We ran DFT (r2SCAN) on Ti4VIr3 in Pmmm and found that its unscreened Drude plasma energy is 3.32 eV, its unscreened plasma energy (minimum over polarisation directions) is 2.50 eV, its position of the lowest plasmon resonance is 13.06 eV, its solar absorptivity of the opaque material is 40 %, its daylight transmittance of a 10 nm film is 16 % and its energy width ΔE of the hyperbolic window is 0.00 eV.
We ran DFT (r2SCAN) on monoclinic Y4Ni2Ge4Bi in C2/m, no. 12 and found that its unscreened Drude plasma energy is 2.46 eV, its unscreened plasma energy (minimum over polarisation directions) is 2.36 eV, its position of the lowest plasmon resonance is 15.26 eV, its solar absorptivity of the opaque material is 46 %, its daylight transmittance of a 10 nm film is 27 % and its energy width ΔE of the hyperbolic window is 0.00 eV.
When orthorhombic Pt2InGa in Pmmn, no. 59 is calculated with DFT (r2SCAN), the unscreened Drude plasma energy is 6.30 eV, the unscreened plasma energy (minimum over polarisation directions) is 4.83 eV, the position of the lowest plasmon resonance is 13.17 eV, the −ε′/ε″ (633 nm) is 0.14, the solar absorptivity of the opaque material is 38 % and the daylight transmittance of a 10 nm film is 29 %.
When cubic FeIr3 in Pm-3m, no. 221 is calculated with DFT (r2SCAN), the unscreened Drude plasma energy is 5.15 eV, the −ε′/ε″ (633 nm) is 0.49, the solar absorptivity of the opaque material is 24 %, the daylight transmittance of a 10 nm film is 8 % and the mean ε2 over 800–2500 nm (interband only, no Drude term) is 88.
We ran DFT (r2SCAN) on cubic Mn2WAl in Fm-3m, no. 225 and found that its unscreened Drude plasma energy is 3.35 eV, its solar absorptivity of the opaque material is 50 %, its daylight transmittance of a 10 nm film is 26 % and its mean ε2 over 800–2500 nm (interband only, no Drude term) is 24.
We ran DFT (r2SCAN) on YbPdPb in P-62m and found that its unscreened Drude plasma energy is 2.75 eV, its unscreened plasma energy (minimum over polarisation directions) is 2.47 eV, its position of the lowest plasmon resonance is 12.97 eV, its −ε′/ε″ (633 nm) is 0.22, its solar absorptivity of the opaque material is 43 % and its daylight transmittance of a 10 nm film is 25 %.
We ran DFT (r2SCAN) on tetragonal V2CoPd in P4/mmm, no. 123 and found that its unscreened Drude plasma energy is 4.39 eV, its unscreened plasma energy (minimum over polarisation directions) is 4.29 eV, its position of the lowest plasmon resonance is 11.90 eV, its −ε′/ε″ (633 nm) is 0.00, its solar absorptivity of the opaque material is 37 % and its daylight transmittance of a 10 nm film is 14 %.
We ran DFT (r2SCAN) on Pd2MnSn in Fm-3m and found that its unscreened Drude plasma energy is 6.80 eV, its position of the lowest plasmon resonance is 12.83 eV, its −ε′/ε″ (633 nm) is 0.54, its solar absorptivity of the opaque material is 38 %, its daylight transmittance of a 10 nm film is 51 % and its mean ε2 over 800–2500 nm (interband only, no Drude term) is 9.6.
We ran DFT (r2SCAN) on orthorhombic Y2Ir2In in Immm, no. 71 and found that its unscreened Drude plasma energy is 3.78 eV, its unscreened plasma energy (minimum over polarisation directions) is 2.99 eV, its position of the lowest plasmon resonance is 12.68 eV, its solar absorptivity of the opaque material is 47 %, its daylight transmittance of a 10 nm film is 33 % and its energy width ΔE of the hyperbolic window is 0.00 eV.
We ran DFT (r2SCAN) on tetragonal La4IrIn3 in P4/mmm, no. 123 and found that its unscreened Drude plasma energy is 3.68 eV, its unscreened plasma energy (minimum over polarisation directions) is 2.57 eV, its position of the lowest plasmon resonance is 11.56 eV, its −ε′/ε″ (633 nm) is 0.13, its solar absorptivity of the opaque material is 40 % and its daylight transmittance of a 10 nm film is 24 %.
We ran DFT (r2SCAN) on hexagonal ScO in P63/m, no. 176 and found that its unscreened Drude plasma energy is 2.04 eV, its unscreened plasma energy (minimum over polarisation directions) is 0.88 eV, its position of the lowest plasmon resonance is 2.86 eV, its onset of interband transitions is 0.35 eV, its transparency window width above the plasmon energy is 0.00 eV and its solar absorptivity of the opaque material is 68 %.
When orthorhombic La3NiN in Pnma, no. 62 is calculated with DFT (r2SCAN), the unscreened Drude plasma energy is 2.13 eV, the unscreened plasma energy (minimum over polarisation directions) is 1.74 eV, the position of the lowest plasmon resonance is 11.33 eV, the −ε′/ε″ (633 nm) is 0.10, the solar absorptivity of the opaque material is 46 % and the daylight transmittance of a 10 nm film is 34 %.
We ran DFT (r2SCAN) on tetragonal Hf3Rh2Pd in P4/mmm, no. 123 and found that its unscreened Drude plasma energy is 5.74 eV, its unscreened plasma energy (minimum over polarisation directions) is 4.22 eV, its position of the lowest plasmon resonance is 12.21 eV, its −ε′/ε″ (633 nm) is 0.64, its solar absorptivity of the opaque material is 36 % and its daylight transmittance of a 10 nm film is 50 %.
We ran DFT (r2SCAN) on orthorhombic Sc3Pd2Zn9 in Immm, no. 71 and found that its unscreened Drude plasma energy is 3.83 eV, its unscreened plasma energy (minimum over polarisation directions) is 3.22 eV, its position of the lowest plasmon resonance is 13.31 eV, its −ε′/ε″ (633 nm) is 0.65, its solar absorptivity of the opaque material is 34 % and its daylight transmittance of a 10 nm film is 31 %.
We ran DFT (r2SCAN) on cubic CuInSn in F-43m, no. 216 and found that its unscreened Drude plasma energy is 7.66 eV, its position of the lowest plasmon resonance is 13.04 eV, its −ε′/ε″ (633 nm) is 0.96, its solar absorptivity of the opaque material is 25 %, its daylight transmittance of a 10 nm film is 12 % and its mean ε2 over 800–2500 nm (interband only, no Drude term) is 19.
We ran DFT (r2SCAN) on cubic HfTiCuZn in F-43m, no. 216 and found that its unscreened Drude plasma energy is 3.23 eV, its position of the lowest plasmon resonance is 14.48 eV, its −ε′/ε″ (633 nm) is 0.06, its solar absorptivity of the opaque material is 48 %, its daylight transmittance of a 10 nm film is 35 % and its mean ε2 over 800–2500 nm (interband only, no Drude term) is 28.